Computed values

| formula | space group | case | method | remark | result |
|---|---|---|---|---|---|
| Cu$_3$GdO$_3$ | P$\bar{4}$, no. 81 | - | r2SCAN | - | volume 13.8 Å³ per atom |
| Cs4CuGaTe4 | P-42m | - | r2SCAN+rVV10 | - | formation energy per atom -0.94 eV per atom |
| Mn$_3$Pd | P$\bar{4}$m2, no. 115 | (311) surface plane | r2SCAN | - | γ$_{surf}$ 1.78 J m⁻² |
| RbGdCdSe3 | Cmcm | - | r2SCAN+rVV10 | - | shear modulus μ 16 GPa; Young's modulus E 41 GPa |
| BNiSb$_2$ | Cmcm, no. 63 | - | r2SCAN+rVV10 | - | volume 18.0 Å³ per atom |
| CSn$_5$ | P$\bar{3}$m1, no. 164 | - | r2SCAN | - | formation energy per atom 0.06 eV per atom |
| Hf2Ni3Si4 | Cmce | - | r2SCAN | - | formation energy per atom -0.76 eV per atom |
| MnAlO2 | R-3m | - | r2SCAN | the magnetic order is undecided | maximum magnetic moment on an individual atom 3.16 μ_B; saturation magnetization 0.00 T |